Formula & Theory & Remark & Result \\
\hline
amorphous Si57K30P13 oxide & r2SCAN+rVV10 & a learned potential made the glass & density 2.35 g/cm3 \\
melt-quenched amorphous Hf$_{0.84}$Zr$_{0.16}$O$_x$ & r2SCAN+rVV10 & a learned potential made the glass & density 8.853 g/cm3; Young modulus 149.079 GPa; mean cationic coordination number ⟨CN⟩ 6.520; mean bond distance 2.111 Å; formation energy -3.713 eV/atom \\